## gas-phase silylation reaction TiI4 + SiHCl3 → Ti(SiCl3)I3 + HI
ωB97M-V//ωB97X-D3(BJ) results
remark: not checked against measurements
activation enthalpy at 298 K (from separated reactants, singlet path): 191.3 kJ/mol